DFT results

When orthorhombic In₂GaP₂As [Imm2, #44] (under biaxial strain of +0.75% in the (001) plane) is calculated with PET-MAD-S 1.6+D3(BJ) (machine-learned potential), the E_strain is 0.766 meV per atom and the average in-plane stress (tensile positive) is 0.665 GPa. When monoclinic Pt₅Se₄ [P2₁/c, #14] (under biaxial strain of -3% in the (001) plane) is calculated with PET-OMat-S (machine-learned potential), the E_strain is 23.86 meV per atom and the average in-plane stress (tensile positive) is -6.792 GPa.